La3RuSn in Pm-3m, No. 221, pressurized to 4 GPa by PBEsol -> density of states N(E) averaged over approximately E_F ± 0.2 eV 0.563 states/eV per atom
C18H10S4 in P-1, No. 2 by HSE06+D3 -> average volume per atom 12.6 Å³/atom
Sc6AlGaN8 in C2, No. 5 by PBEsol -> average volume per atom 10.7 Å³/atom
SiC2N4 in Pn-3m by SevenNet-0 (machine-learned potential) -> average volume per atom 21.3 Å³/atom
K2In2S3Te in C2, No. 5, (010)-plane biaxial strain: +1% by PET-OMat-S (machine-learned potential) -> E_strained − E_unstrained 0.811 meV/atom, average in-plane stress (tensile positive) 0.363 GPa
K2NiF4-type Ca2GeO4, under uniaxial strain of +0.5% in the [110] direction by rigid-ion Morse (force field) -> E_strained − E_unstrained 0.219 meV/atom, tension-positive uniaxial stress 1.188 GPa
Mn2Hf2CSi2 in I4/mmm by PBEsol -> density of states N(E) averaged over approximately E_F ± 0.2 eV 0.620 states/eV per atom, DOS spin polarization near E_F -19.28 %, Hill-averaged shear modulus G_H 119.4 GPa, VRH Young's modulus 298.7 GPa, C11 395.0 GPa, C12 143.5 GPa
KAlSe2 in I4/mcm, No. 140 by HLE17 -> electron band mass 0.30 m₀
Ta2Se3 in P21/m, No. 11 by HSE06 -> density of states N(E) averaged over approximately E_F ± 0.2 eV 0.296 states/eV per atom
CaInSn in P63/mmc, No. 194, pressurized to 1.5 GPa by HSE06 -> average volume per atom 26.1 Å³/atom
IrAu5 in C2/m, No. 12 by r2SCAN -> magnetic moment per atom 0.12 μB per atom
BaScSiF in P4/nmm, No. 129 by PET-MAD-S 1.6 (machine-learned potential) -> C44 21.51 GPa, ν_VRH 0.269, isotropic aggregate V_P 4.601 km/s, transverse acoustic velocity v_T in polycrystalline form 2.586 km/s, Debye temperature from elastic constants 291.1 K